First-principles data

Calculations on the tetragonal Ga5PAs4 (100) surface (I-4m2) (7.9 Å thick layer) with WC (remark: doubtful: it includes the strain energy of another functional's geometry) yield a surface energy σ of 0.71 J/m².
Calculations on the (11-20) surface of FeIr2Pd (R3m) (5.4 Å film) with r²SCAN yield a surface energy σ of 2.37 J/m².
With GGA-PBEsol, we obtain for the tetragonal Pd7ScGe2 (100) surface (I4/mmm) (8.0 Å thick layer) a surface energy σ of 1.62 J/m².
Calculations on the (11-20) surface of Hf2Ta2C3 (R3m) (4.8 Å film) with r²SCAN yield a surface energy σ of 3.34 J/m².
Calculations on the trigonal SnAu2In2 (10-10) surface (P-3m1) (11.9 Å thick layer) with r²SCAN+SOC yield a surface energy σ of 0.82 J/m².
With rev-vdW-DF2, we obtain for the monoclinic RhAsP (001) surface (P21) (13.7 Å thick layer) (remark: doubtful: it includes the strain energy of another functional's geometry) a surface energy σ of 1.36 J/m².
With MS-B86bl, we obtain for the rhombohedral Al3Cu (11-20) surface (R-3m) (5.6 Å thick layer) (remark: doubtful: it includes the strain energy of another functional's geometry) a surface energy σ of 1.08 J/m².
Calculations on the tetragonal Al5Ni2RuTi2 (101) surface (P4/mmm) (11.4 Å thick layer) with r²SCAN+rVV10 (remark: doubtful: it includes the strain energy of another functional's geometry) yield a surface energy σ of 2.59 J/m².
Calculations on the orthorhombic In3Mg2Ca3 (010) surface (Immm) (12.3 Å thick layer) with GGA-PBEsol yield a surface energy σ of 0.68 J/m².
With GGA-PBEsol, we obtain for the monoclinic RhNb (001) surface (P21/m) (9.7 Å thick layer) a surface energy σ of 2.41 J/m².
With PET-MAD-S 1.6 (machine-learned potential), we obtain for the tetragonal ZnSr4 (101) surface (I4/m) (14.9 Å thick layer) a surface energy σ of 0.53 J/m².
With MACE-MPA-0 (machine-learned potential), we obtain for the cubic Sc6Mg2N (111) surface (Fm-3m) (10.4 Å thick layer) a surface energy σ of 1.06 J/m².
With HSE06, we obtain for the high-pressure orthorhombic FeP4 (110) surface (8.9 Å thick layer) (remark: doubtful: it includes the strain energy of another functional's geometry) a surface energy σ of 1.37 J/m².
Calculations on the tetragonal YCa4Se5 (110) surface (I4/mmm) (11.6 Å thick layer) with PET-MAD-S 1.6 (machine-learned potential) yield a surface energy σ of 0.45 J/m².
With r²SCAN, we obtain for the D03 Fe3Ge (110) surface (6.0 Å thick layer) (remark: doubtful: it includes the strain energy of another functional's geometry) a surface energy σ of 1.71 J/m².
Calculations on the tetragonal CuAuPt4 (110) surface (P4/mmm) (7.8 Å thick layer) with GGA-PBEsol yield a surface energy σ of 2.00 J/m².
With GGA-PBEsol, we obtain for the rhombohedral Cu2NiCo4 (11-20) surface (R3m) (4.9 Å thick layer) a surface energy σ of 2.58 J/m².
With HISS, we obtain for the (100) surface of RbSrCl3 (Pnma) (7.9 Å film) (remark: doubtful: it includes the strain energy of another functional's geometry) a surface energy σ of 0.26 J/m².
Calculations on the hexagonal GaCoY (10-10) surface (P-62m) (6.0 Å thick layer) with r²SCAN yield a surface energy σ of 1.56 J/m².
Calculations on the (101) surface of TaV2Mn3 (P4/mmm) (8.3 Å film) with GGA-PBEsol yield a surface energy σ of 3.52 J/m².
With SevenNet-0 (machine-learned potential), we obtain for the monoclinic SnCoHf2 (010) surface (P21/m) (5.4 Å thick layer) a surface energy σ of 1.58 J/m².
With HSE06, we obtain for the (001) surface of CaPbO3 (Pnma) (8.5 Å film) a surface energy σ of 0.98 J/m².
With HISS, we obtain for the monoclinic MoV5 (110) surface (C2/m) (11.0 Å thick layer) (remark: doubtful: it includes the strain energy of another functional's geometry) a surface energy σ of 2.93 J/m².
With MACE-MPA-0 (machine-learned potential), we obtain for the (010) surface of La3FeAu (C2/m) (5.7 Å film) a surface energy σ of 0.74 J/m².
With PET-OMAD-S (machine-learned potential), we obtain for the tetragonal AuMoZr2 (110) surface (P4/mmm) (7.2 Å thick layer) a surface energy σ of 1.83 J/m².
Calculations on the orthorhombic SnZnSc (010) surface (Pnma) (8.6 Å thick layer) with vdW-DF2 (remark: doubtful: it includes the strain energy of another functional's geometry) yield a surface energy σ of 0.46 J/m².
With HISS, we obtain for the monoclinic Mg2Si3O8 (110) surface (C2/m) (4.7 Å thick layer) (remark: doubtful: it includes the strain energy of another functional's geometry) a surface energy σ of 1.06 J/m².
Calculations on the (10-10) surface of PtAgBi2 (P-3m1) (7.7 Å film) with GGA-PBEsol yield a surface energy σ of 0.67 J/m².
With WC, we obtain for the cubic NbSi (001) surface (P213) (7.5 Å thick layer) (remark: doubtful: it includes the strain energy of another functional's geometry) a surface energy σ of 2.09 J/m².
With HSE06, we obtain for the tetragonal TaZrAlO6 (100) surface (P42nm) (4.7 Å thick layer) a surface energy σ of 1.12 J/m².
Calculations on the orthorhombic Ag2TeS (110) surface (Cmc21) (4.1 Å thick layer) with r²SCAN (remark: doubtful: it includes the strain energy of another functional's geometry) yield a surface energy σ of 0.23 J/m².
Calculations on the tetragonal SnCo4Sc5 (110) surface (P4/mmm) (6.5 Å thick layer) with GGA-PBEsol yield a surface energy σ of 1.66 J/m².